First-principles data

Q: What does TASK give for an N dangling bond (backed by two Si) with Se in place of the N near the interface of Si<sub>2</sub>N<sub>2</sub>O on Si(001) (in the amorphous Si<sub>2</sub>N<sub>2</sub>O, 0.4 Å away from interface 1) (remark: one site in one model; shallow levels aren't counted)?
A: The most stable charge state over the full Si bandgap is 0.00 e.